Ti₄InAlN₂ (P6̄m2), biaxial ε∥ = -1.2%, (112̄0) plane by PET-OMAD-S (machine-learned potential) => elastic strain energy 3.638 meV atom⁻¹, average in-plane normal stress (+ tensile, − compressive) -3.721 GPa
WTi₃CN₃ (P3m1), uniaxial strain ε = +1.5% along [112̄0] by CHGNet 0.3.0 (machine-learned potential) => elastic strain energy 1.594 meV atom⁻¹, stress along the uniaxial loading direction (positive for tension) 3.323 GPa
AlIn₃O₆ (R3), -2.4% (112̄0) biaxial strain, out-of-plane dimension fixed by SevenNet-l3i5 (machine-learned potential) => elastic strain energy 16.43 meV atom⁻¹, average in-plane normal stress (+ tensile, − compressive) -9.677 GPa
MgZn4O5 (R-3m), +2.25% shear strain between [0001] and [11-20] by rigid-ion Morse (force field) => elastic strain energy 1.535 meV atom⁻¹, shear stress 2.392 GPa
In₂PAs (R3m), +2.4% (0001) biaxial strain, out-of-plane dimension fixed by GFN1-xTB (tight binding) => elastic strain energy 12.70 meV atom⁻¹, average in-plane normal stress (+ tensile, − compressive) 2.944 GPa
hcp Pd (P63/mmc), -1% biaxial strain in the (10-10) plane by GFN1-xTB (tight binding) => elastic strain energy 0.290 meV atom⁻¹, average in-plane normal stress (+ tensile, − compressive) -0.215 GPa
TaMo₃CN (Cm), biaxial ε∥ = +0.75%, (001) plane by PET-OMat-S (machine-learned potential) => elastic strain energy 1.654 meV atom⁻¹, average in-plane normal stress (+ tensile, − compressive) 2.651 GPa
Al8AsPSb6 (Amm2), +3.6% shear strain between [001] and [100] by PET-OMat-S (machine-learned potential) => elastic strain energy 4.405 meV atom⁻¹, shear stress 1.419 GPa
Sc3InAlN5 (R3m), +2% uniaxial strain along [1-100], other dimensions held by PET-OMat-S (machine-learned potential) => elastic strain energy 5.054 meV atom⁻¹, stress along the uniaxial loading direction (positive for tension) 7.073 GPa
Sn₂Ge₃Si₃ (Cm), uniaxial strain ε = +2.4% along [100] by GFN1-xTB (tight binding) => elastic strain energy 4.241 meV atom⁻¹, stress along the uniaxial loading direction (positive for tension) 2.254 GPa
NiSi (Pmmn), +3.6% biaxial strain in the (010) plane by SevenNet-0 (machine-learned potential) (remark: doubtful: it relaxed to a cell whose proportions differ from the given one's by over 8%) => elastic strain energy 10.35 meV atom⁻¹, average in-plane normal stress (+ tensile, − compressive) 4.389 GPa
PtRhAl4 (P4/mmm), +3% uniaxial strain along [100] by PET-MAD-S 1.6 (machine-learned potential) => elastic strain energy 10.57 meV atom⁻¹, stress along the uniaxial loading direction (positive for tension) 6.533 GPa